Q: What does HSE12 give for LaCuZnGe₂ (I4̄m2)?
A: The volume is 19.0 Å³ per atom.